Calculated properties

We ran r2SCAN+rVV10 on a F-43m ZnSe(110)/R-3m CuInO2(11-20) junction and found that its work of separation is 0.639 J/m², its shortest distance across is 1.98 Å and its interface dipole is 0.538 eV.

We ran r2SCAN+rVV10 on an I4/mmm Bi2O2Se(103)/R-3m NaInSe2(10-14) junction and found that its work of separation is 0.822 J/m², its shortest distance across is 2.23 Å and its interface dipole is 0.0126 eV.

When P63mc ZnO(10-10) on Fm-3m CdO(100) is calculated with r2SCAN+rVV10, the work of separation is 1.25 J/m², the shortest distance across is 2.10 Å and the interface dipole is 1.33 eV.

When W(110) on La-ended La2SiO5(010) (X1 oxyorthosilicate structure) is calculated with r2SCAN+rVV10 (remark: this method failed a lab check: a work of adhesion's change between two substrates), the work of separation is 1.33 J/m², the work of adhesion (at most twice the metal's surface energy) is 1.33 J/m² and the contact angle is 131 degrees.

We ran r2SCAN+rVV10 on Pm-3m CoGa(110) on P63/mmc WSe2(0001) (remark: this method failed a lab check: work of separation) and found that its work of separation is 0.635 J/m².

When a P42/mnm ZnF2(100)/R-3c AlF3(01-12) junction, coincidence cell 2 is calculated with r2SCAN+rVV10, the work of separation is 1.21 J/m², the shortest distance across is 1.82 Å and the interface dipole is -1.77 eV.

We ran r2SCAN+rVV10 on a P63/mmc Ru(10-10)/P63/mmc BN(0001) junction (remark: this method failed a lab check: work of separation) and found that its work of separation is 0.587 J/m².

When Fm-3m YN(100) on P2/c ScTaO4(010) is calculated with r2SCAN+rVV10, the work of separation is 1.58 J/m², the shortest distance across is 2.27 Å and the interface dipole is -1.19 eV.

When a P-3m1 CaI2(0001)/P63/m LaBr3(10-10) junction is calculated with r2SCAN+rVV10, the work of separation is 0.147 J/m², the shortest distance across is 3.79 Å and the interface dipole is -0.173 eV.

When a Fm-3m PbF2(110)/Fm-3m SnF3(100) junction is calculated with r2SCAN+rVV10, the work of separation is 0.370 J/m², the shortest distance across is 2.10 Å and the interface dipole is -1.63 eV.

We ran r2SCAN+rVV10 on Pm-3m KMgF3(110) on Pnma Sr3SiO(100) and found that its work of separation is 0.551 J/m², its shortest distance across is 2.51 Å and its interface dipole is -0.278 eV.

When an Im-3m Fe(100)/Cmcm Sr3Sn2O7(100) junction is calculated with r2SCAN+rVV10 (remark: this method failed a lab check: work of separation), the work of separation is 1.09 J/m².

We ran r2SCAN+rVV10 on a Fm-3m TiN(100)/Cmcm ZrGe2(010) junction and found that its work of separation is 1.71 J/m², its shortest distance across is 2.17 Å and its contact potential is -0.893 eV.

We ran r2SCAN+rVV10 on a Fm-3m NaCl(100)/P4/nmm SrTiN2(001) junction and found that its work of separation is 0.864 J/m², its shortest distance across is 2.65 Å and its interface dipole is 1.30 eV.

When a Fm-3m Ir(111)/Fm-3m ZrC(100) junction, coincidence cell 2 is calculated with r2SCAN+rVV10, the work of separation is 3.53 J/m², the shortest distance across is 2.06 Å and the contact potential is 1.48 eV.

We ran r2SCAN+rVV10 on R-3m KLaS2(10-14) on C2/m As2Te3(001) and found that its work of separation is 0.338 J/m², its shortest distance across is 2.37 Å and its interface dipole is -0.712 eV.

When R-3m MoB2(10-14) on Pnma LaRhO3(001) is calculated with r2SCAN+rVV10 (remark: this method failed a lab check: work of separation), the work of separation is 3.25 J/m².

We ran r2SCAN+rVV10 on a F-43m ZnSe(111)A/P-3m1 La2O2S(0001) junction and found that its work of separation is 1.16 J/m², its shortest distance across is 2.03 Å and its interface dipole is 1.29 eV.

We ran r2SCAN+rVV10 on a F-43m CuCl(110)/C2221 Y3TaO7(100) junction, coincidence cell 2 and found that its work of separation is 0.717 J/m², its shortest distance across is 1.83 Å and its interface dipole is 1.77 eV.

When a Fm-3m SrF2(111)/P-3m1 SnS2(0001) junction is calculated with r2SCAN+rVV10, the work of separation is 0.229 J/m², the shortest distance across is 2.98 Å and the interface dipole is -0.0476 eV.

When a P63/mcm Ti5Si3(10-10)/Pca21 ZrO2(110) junction is calculated with r2SCAN+rVV10 (remark: this method failed a lab check: work of separation), the work of separation is 3.01 J/m².

We ran r2SCAN+rVV10 on a P42/mnm NiF2(100)/Pmn21 Te2SO7(010) junction and found that its work of separation is 0.345 J/m², its shortest distance across is 2.04 Å and its interface dipole is 1.09 eV.

When I4/mcm CsN3(100) on P63/mmc MoS2(0001) is calculated with r2SCAN+rVV10, the work of separation is 0.241 J/m², the shortest distance across is 2.96 Å and the interface dipole is -0.188 eV.

When a Pa-3 PdAs2(110)/Fm-3m Cu(110) junction, coincidence cell 4 is calculated with r2SCAN+rVV10, the work of separation is 2.29 J/m², the shortest distance across is 2.28 Å and the contact potential is 0.339 eV.